Computed values

compound  case  functional  remark  result
Si2H6* decomposition to 2 SiH3* on the (110) surface of molybdenum already carrying 2.3 cyclopentadienyl (Cp) groups per square nanometer  in-plane cell area 1.75 nm²  harmonic transition-state theory on RPBE//rev-vdW-DF2  the path may rise further; any barrier to entering the layer is left out; only an estimate, as no saddle converged  log10 of the unblocked reaction probability per gas-surface encounter at 300 °C (no blocking by the layer) -9.3
dissociation step Ru(CO)5(ad) → Ru(CO)4(ad) + CO(ad) on Ru(0001) precovered with 7.5 × 10¹⁴ CO/cm²  in-plane cell area 1.59 nm²  harmonic transition-state theory on r2SCAN+rVV10//rev-vdW-DF2  the same calculation in rev-vdW-DF2 missed its lab check on clean surfaces' barriers; the saddle has no imaginary mode on a rigid slab; may be too fast, as any rise to the separated fragments isn't counted  log10 of the unblocked reaction probability per gas-surface encounter at 300 °C (no blocking by the layer) 0.0
surface reaction Al(CH3)2F_ads → Al(CH3)2_ads + F_ads on single-crystal Pt(111)  -  harmonic transition-state theory on optB88-vdW//rev-vdW-DF2  the same calculation in rev-vdW-DF2 missed its lab check on barriers; the barrier may be far too high, as the path may not begin at the reactant's lowest pose; a reactant or product has no intact minimum  log10 of the reaction probability per incident gas molecule at 300 °C -0.3
the reaction CH3CH2I* → CH3CHI* + H* on Ir(111) precovered with 11.6 F per nm²  1.03 nm² cell  harmonic transition-state theory on optB88-vdW//rev-vdW-DF2  the same calculation in rev-vdW-DF2 missed its lab check on clean surfaces' barriers; any barrier to entering the layer is left out  log10 of the unblocked reaction probability per gas-surface encounter at 300 °C (no blocking by the layer) 0.0
reaction Rh(Me-amd)(CO)2* → Rh(Me-amd)(CO)* + CO* on Rh(111) precovered with 11.4 Al per nm²  1.57 nm² cell, Me-amd: N,N'-dimethylacetamidinate  harmonic transition-state theory on r2SCAN+rVV10//rev-vdW-DF2  the same calculation in rev-vdW-DF2 missed its lab check on clean surfaces' barriers; the layer has a lower arrangement that the search missed; the barrier may be far too high, as the path may not begin at the reactant's lowest pose; the surface itself rearranges; the search may have missed a lower arrangement of the layer; only an estimate, as no saddle converged; the slab's lower magnetic state isn't used; may be too fast, as any rise to the separated fragments isn't counted  log10 of the reaction probability per incident gas molecule at 300 °C 0.0
dissociation of adsorbed MoI4 into adsorbed MoI3 and I on Mo-covered, Si-terminated tetragonal MoSi2(112) (19.4 Mo nm⁻²)  in-plane cell area 1.24 nm²  harmonic transition-state theory on optB88-vdW//rev-vdW-DF2  the same calculation in rev-vdW-DF2 missed its lab check on clean surfaces' barriers; the barrier may be too high, as the path starts above the reactants' lowest state; the surface itself rearranges; the layer rearranges into a lower form than its reference; only an estimate, as no saddle converged; may be too fast, as any rise to the separated fragments isn't counted; further bonds break past the saddle  log10 of the reaction probability per incident gas molecule at 300 °C 0.0
surface reaction SiH2I2* → SiH2I* + I* over IrSi(011), Si-terminated, axes b < a < c, with a preadsorbed Ir density of 19.1 per nm²  in-plane cell area 1.57 nm²  harmonic transition-state theory on r2SCAN+rVV10//rev-vdW-DF2  the same calculation in rev-vdW-DF2 missed its lab check on clean surfaces' barriers; the surface itself rearranges; the saddle is mainly another motion than the bond's breaking  log10 of the reaction probability per incident gas molecule at 300 °C 0.0
elementary step AlCl3* → AlCl2* + Cl* on the Al termination of Al3Ta(110) at 7.2 nm⁻² Br precoverage  in-plane cell area 1.4 nm²  harmonic transition-state theory on optB88-vdW//rev-vdW-DF2  the same calculation in rev-vdW-DF2 missed its lab check on clean surfaces' barriers; the layer has a lower arrangement that the search missed; the surface itself rearranges; may include a further rebuilding of the surface; any barrier to entering the layer is left out; may be too fast, as any rise to the separated fragments isn't counted  log10 of the unblocked reaction probability per gas-surface encounter at 300 °C (no blocking by the layer) -2.5
fragmentation of adsorbed SiHCl3 into adsorbed SiCl3 and one hydrogen adatom on the Si-terminated (111) face of C54 TiSi2 precovered with bromine at an areal density of 8.8 atoms/nm²  in-plane cell area 1.36 nm²  harmonic transition-state theory on rev-vdW-DF2  this method missed its lab check on clean surfaces' barriers; the layer has a lower arrangement that the search missed; the surface itself rearranges; the search may have missed a lower arrangement of the layer; may include a further rebuilding of the surface; the layer is metastable; may be too fast, as any rise to the separated fragments isn't counted  log10 of the unblocked reaction probability per gas-surface encounter at 300 °C (no blocking by the layer) -13.4
elementary step NbF5* → NbF4* + F* on the Si termination of NbSi2(10-12) at 9.8 nm⁻² H precoverage  in-plane cell area 1.53 nm²  harmonic transition-state theory on r2SCAN+rVV10//rev-vdW-DF2  the same calculation in rev-vdW-DF2 missed its lab check on clean surfaces' barriers; the layer rearranges into a higher form than its reference, and a lower one may exist; may be too fast, as any rise to the separated fragments isn't counted  log10 of the unblocked reaction probability per gas-surface encounter at 300 °C (no blocking by the layer) -3.0
reaction Co(EtCp)2* → Co(EtCp)* + (EtCp)* on Si-terminated CoSi2(111) precovered with 4.7 I per nm²  in-plane cell area 1.49 nm²  harmonic transition-state theory on optB88-vdW//rev-vdW-DF2  the same calculation in rev-vdW-DF2 missed its lab check on clean surfaces' barriers; DFT didn't follow the whole path; may be too fast, as any rise to the separated fragments isn't counted  log10 of the unblocked reaction probability per gas-surface encounter at 300 °C (no blocking by the layer) -11.0
reaction SiH3N(CH3)2* → N(CH3)2* + SiH3* on Ni-terminated δ-Ni2Si(100) (axes b < a < c) precovered with 13.4 Si per nm²  in-plane cell area 1.05 nm²  harmonic transition-state theory on RPBE//rev-vdW-DF2  the surface itself rearranges; may be too fast, as any rise to the separated fragments isn't counted  log10 of the reaction probability per incident gas molecule at 300 °C -11.6